DFT results

YZrAs(001) slab [P4/nmm] by r2SCAN → surface energy per unit area 1.07 J/m²